Computed values

1. KCrCl3 (space group Pnma, #62): r2SCAN+rVV10 enthalpy of formation -1.82 eV per atom; vs experiment: KCrCl3 (phase not stated): formation enthalpy = -203.7 kcal/mol